r2SCAN meta-GGA run on Hf2ZrSiO8 (space group Cmm2, #35), on the lattice of Hf2TiSiO8 finished: theoretical band gap = 3.29 eV